Simulation summary

binary-encounter-Bethe (BEB) theory on Hartree-Fock orbitals with an ωB97M-V threshold run on gaseous Mo(OMe)4, name: tetramethoxomolybdenum (remark: not checked against measurements; its ionization threshold is unsure; Hartree-Fock's electronic state may differ from DFT's; a ground state's spin is unsure) finished: total electron-impact ionization cross section at 50 eV = 19.7 Å², total electron-impact ionization cross section at 70 eV = 21.6 Å², total electron-impact ionization cross section at 100 eV = 21.7 Å², total electron-impact ionization cross section at 200 eV = 18.0 Å², total electron-impact ionization cross section at 500 eV = 11.0 Å², total electron-impact ionization cross section at 1000 eV = 6.74 Å²
binary-encounter-Bethe (BEB) theory on Hartree-Fock orbitals with an ωB97M-V threshold run on gaseous Fe(CO)4(CNMe), name: tetracarbonyl(methyl isocyanide)iron (remark: not checked against measurements; its ionization threshold is unsure; Hartree-Fock's electronic state may differ from DFT's) finished: total electron-impact ionization cross section at 50 eV = 16.2 Å², total electron-impact ionization cross section at 70 eV = 18.4 Å², total electron-impact ionization cross section at 100 eV = 19.1 Å², total electron-impact ionization cross section at 200 eV = 16.8 Å², total electron-impact ionization cross section at 500 eV = 10.7 Å², total electron-impact ionization cross section at 1000 eV = 6.73 Å²